Calculated properties

At the r2SCAN level, Ge3VO8 (space group Pmmm) shows a formation energy of -2.0 eV/atom. According to r²SCAN+rVV10, NaGd3As2S2 (space group R-3m) (remark: the magnetic order is undecided) has a largest atomic moment of 7.03 μB, a magnetisation of 0.42 T and a lead of parallel spins over the best other order of -7 meV per magnetic atom. According to r²SCAN+U, MgPtO3 (space group Fddd) has a calculated band gap of 1.9 eV. At the r²SCAN+rVV10 level, ReTcCl8 (space group P2) shows a largest atomic moment of 1.79 μB, a magnetisation of 0.00 T and a lead of parallel spins over the best other order of -51 meV per magnetic atom. At the r2SCAN level, K2MnS2 (space group Ibam) shows a calculated least direct gap of 2.93 eV. According to r²SCAN+rVV10, LuAgTe2 (space group P3m1) has a density of 7.36 g/cm³ and a cohesive energy of 4.15 eV/atom. Experimentally, it has a density of 8.06 g/cm³ (trigonal, CuScS2 type, X-ray). At the r2SCAN level, Hf2Ni2Sn (space group P63/mmc) shows a volume of 18 Å³/atom. At the HSE06 level, Bi2InO2F5 (space group Cm) shows a calculated band gap of 3.9 eV.